Calculated properties

compound & symmetry & system & method & result \\
\hline
Mn4FePtNi4 & P4/m & - & r²SCAN+rVV10 & D(E) averaged from about 0.2 eV below to about 0.2 eV above E$_{F}$ 0.349 states/eV per atom; DOS spin polarization near E$_{F}$ -10.73 %; largest local spin magnetic moment μ$_{spin}$ 3.859 Bohr magnetons; atomic orbital magnetic moment (most magnetic element) 0.011 Bohr magnetons \\
WTi2Al3 & Amm2 & - & TASK & D(E) averaged from about 0.2 eV below to about 0.2 eV above E$_{F}$ 0.574 states/eV per atom \\
Mg2CdGeS4 & Cm & - & rev-vdW-DF2 & D(E) averaged from about 0.2 eV below to about 0.2 eV above E$_{F}$ 0.025 states/eV per atom \\
Y$_{3}$MnAl$_{3}$Ga$_{2}$ & P-62m & - & optPBE-vdW & D(E) averaged from about 0.2 eV below to about 0.2 eV above E$_{F}$ 0.531 states/eV per atom; DOS spin polarization near E$_{F}$ -48.56 %; largest local spin magnetic moment μ$_{spin}$ 2.655 Bohr magnetons \\
GeSe & P6$_{3}$/mmc & P = 0.5 GPa & DFT-LDA & D(E) averaged from about 0.2 eV below to about 0.2 eV above E$_{F}$ 0.153 states/eV per atom; Fermi-surface average of v$_{F}$ 6.237 10⁵ m/s \\
BaTiP2 & P4/nmm & - & HSEsol & D(E) averaged from about 0.2 eV below to about 0.2 eV above E$_{F}$ 0.064 states/eV per atom \\
Ge$_{3}$SSe$_{3}$Te$_{2}$ & P3m1 & biaxial ε$_{∥}$ = -3.6%, (0001) plane & optB88-vdW & D(E) averaged from about 0.2 eV below to about 0.2 eV above E$_{F}$ 0.481 states/eV per atom \\
1T-SiTe2 & P-3m1 & -3% uniaxial strain along [11-20] & BEEF-vdW & D(E) averaged from about 0.2 eV below to about 0.2 eV above E$_{F}$ 0.443 states/eV per atom; Fermi-surface average of v$_{F}$ 5.343 10⁵ m/s; strain energy E$_{s}$ 4.066 meV atom⁻¹; uniaxial stress (+ tensile, − compressive) -1.619 GPa \\
Nb$_{4}$Zn$_{3}$ & P6/mmm & - & DFT-LDA & D(E) averaged from about 0.2 eV below to about 0.2 eV above E$_{F}$ 0.558 states/eV per atom; Voigt–Reuss–Hill shear modulus 104.5 GPa; Hill-averaged Young's modulus 264.8 GPa; elastic modulus C$_{11}$ 336.2 GPa; elastic modulus C$_{12}$ 100.3 GPa; elastic modulus C$_{13}$ 118.2 GPa \\
Zr$_{4}$MoN$_{4}$ & I4/m & - & DFT-LDA & D(E) averaged from about 0.2 eV below to about 0.2 eV above E$_{F}$ 0.249 states/eV per atom \\
Zr$_{3}$Pd$_{2}$NiAl$_{3}$ & P-62m & [11-20] axis strained uniaxially by -1% & TASK & D(E) averaged from about 0.2 eV below to about 0.2 eV above E$_{F}$ 0.369 states/eV per atom \\
InGa$_{2}$N$_{2}$Sb & P3m1 & lattice fixed to that of InAl$_{2}$N$_{2}$Sb & HSE06 hybrid DFT & D(E) averaged from about 0.2 eV below to about 0.2 eV above E$_{F}$ 0.129 states/eV per atom \\
HfZrAg & I4mm & - & GGA-PBEsol & D(E) averaged from about 0.2 eV below to about 0.2 eV above E$_{F}$ 0.516 states/eV per atom; Fermi-surface average of v$_{F}$ 4.414 10⁵ m/s; Voigt–Reuss–Hill shear modulus 49.59 GPa; Hill-averaged Young's modulus 130.6 GPa; energy relative to the P4/nmm phase -2.32 meV atom⁻¹; Hill-averaged Poisson ratio 0.317 \\
FeCo$_{4}$Sn$_{5}$ & P4/mmm & - & GGA-PBEsol & D(E) averaged from about 0.2 eV below to about 0.2 eV above E$_{F}$ 0.791 states/eV per atom; DOS spin polarization near E$_{F}$ -41.66 % \\
ZrW$_{2}$TiC$_{4}$ & C2/m & +2.4% (001) biaxial strain, out-of-plane dimension fixed & GGA-PBEsol & D(E) averaged from about 0.2 eV below to about 0.2 eV above E$_{F}$ 0.344 states/eV per atom; strain energy E$_{s}$ 27.74 meV atom⁻¹; average in-plane stress (σ$_{xx}$ + σ$_{yy}$)/2 (tensile > 0) 16.34 GPa \\
TaMo$_{2}$B$_{2}$ & P4/mbm & biaxial ε$_{∥}$ = +1.6%, (001) plane & HISS & D(E) averaged from about 0.2 eV below to about 0.2 eV above E$_{F}$ 0.380 states/eV per atom; average in-plane stress (σ$_{xx}$ + σ$_{yy}$)/2 (tensile > 0) 10.79 GPa \\